DFT results

[DFT-r2SCAN] TiNb4C2N3 in R-3m (remark: doubtful: it includes the strain energy of another functional's geometry): ΔE_f = -1.1 eV per atom
[rVV10] GeBi4Te7 in P-3m1, uniaxial strain ε = -1.5% along [1-100]: average volume per atom = 35 Å3/atom
[PBE+D3(BJ)] PbCdSeTe in R3m (remark: without LO-TO splitting): ω_max(Γ) = 176 cm⁻¹
[rev-vdW-DF2] B4N3Sb in P-6m2 (remark: doubtful): lattice constant c = 13.02 Å
[GW (G0W0 from PBE)] ZrO2 in P4_2/nmc, +2% isotropic strain within the (110) plane: calculated band gap = 5.5 eV; vs experiment: unstrained ZrO2 (tetragonal, P42/nmc): band gap = 5.8 eV
[DFT-r2SCAN] Al12MoCrTi2 in P4/mmm, uniaxial strain ε = +2.25% along [100]: net magnetization = 0.1 μ_B/atom
[DFT-r2SCAN] SnMgN2 in R3m (remark: without LO-TO splitting): ω_max(Γ) = 679 cm⁻¹
[DFT-PBE] GaIn2Sb3 in Pm, uniaxial strain ε = +1.5% along [001]: longest In bond length in the first coordination shell = 2.900 Å, mean lateral strain ε_lat = -0.304 %
[DFT-PBEsol] In6P2AsSb3 in Pmm2: bulk elastic modulus = 51 GPa
[DFT-r2SCAN] Sb2SeTe2, nanosheet, under an in-plane biaxial strain of +2.4%: hole effective mass m_h* harmonically averaged over directions = 0.472 mₑ, strain energy per atom = 9.417 meV atom⁻¹, average in-plane stress σ_2D (+ tensile, − compressive) = 1.948 N/m
[DFT-PBEsol] hcp Mg: mean ρ_0 × λ over crystal directions = 9.511 10⁻¹⁶ Ω m², in-plane ρ_0 × λ (⊥ c) = 9.820 10⁻¹⁶ Ω m², (ρλ)_c = 8.947 10⁻¹⁶ Ω m², Voigt-Reuss-Hill Poisson ratio ν_VRH = 0.276, longitudinal acoustic velocity (polycrystalline average) = 6.006 km s⁻¹, shear sound speed (polycrystalline) = 3.343 km s⁻¹; vs experiment: Poisson's ratio = 0.28 (polycrystal, 293 K), longitudinal speed of sound = 5770 m/s (mean value), transverse speed of sound = 3.08 km/s
[DFT-PBEsol] Tl3In3LuMg in P-4m2, (001) biaxial strain, ε_∥ = +1%, ε_⊥ = 0: DOS within ~0.2 eV of E_F = 0.533 states/eV per atom, strain energy per atom = 1.636 meV atom⁻¹, mean biaxial stress (tension positive) = 0.984 GPa
[DFT-PBEsol] AlGaLa2O6 in R-3: calculated smallest direct gap = 4.314 eV
[HSE06@PBE] AlGaPSb in P3m1: calculated band gap = 0.8 eV
[PET-OMAD-S (machine-learned potential)] Ni2NF in P-4m2: Hill-averaged shear modulus G_H = 45.66 GPa, E_Hill = 123.5 GPa, elastic constant C11 = 209.8 GPa, elastic constant C12 = 47.39 GPa, elastic constant C13 = 124.2 GPa, elastic constant C33 = 348.0 GPa
[DFT-r2SCAN] Ti5C2N3 in C2/m, +0.5% isotropic strain within the (001) plane: average volume per atom = 10 Å3/atom
[SCAN] In2Li3 in R-3m: DOS within ~0.2 eV of E_F = 0.201 states/eV per atom
[HSE06@PBE] ordered In0.5Ga0.5S in P-3m1, -1.5% isotropic strain within the (0001) plane: calculated smallest direct gap = 2.126 eV
[r2SCAN+D4] In2O3 in C2/m, -1% isotropic strain within the (100) plane: calculated band gap = 1.5 eV; vs experiment: In2O3 (Ia-3): optical gap = 3.75 eV (undoped)
[DFT-PBEsol] BiFeSrBaO6 in F-43m, uniaxial strain ε = +1% along [110] (remark: not the ground state): largest single-site spin moment (m_max) = 2.274 μB, strain energy per atom = -0.555 meV atom⁻¹, uniaxial stress σ (positive in tension) = 0.035 GPa
[MACE-MPA-0 (machine-learned potential)] orthorhombic tridymite (SiO2) in C2221, +1.5% biaxial strain in the (001) plane: strain energy per atom = 1.438 meV atom⁻¹, mean biaxial stress (tension positive) = 0.970 GPa
[DFT-HSE06] Cd4SSe3 in Cm, +3% uniaxial strain along [010]: calculated smallest direct gap = 1.674 eV
[DFT-PBEsol] MgTiO3 in Pm-3m: Hill-averaged shear modulus G_H = 91.63 GPa, E_Hill = 237.4 GPa, elastic constant C11 = 363.5 GPa, elastic constant C12 = 108.5 GPa, elastic constant C44 = 73.27 GPa
[DFT (LDA)] SbNbBi2F2 in P-6m2: average volume per atom = 20 Å3/atom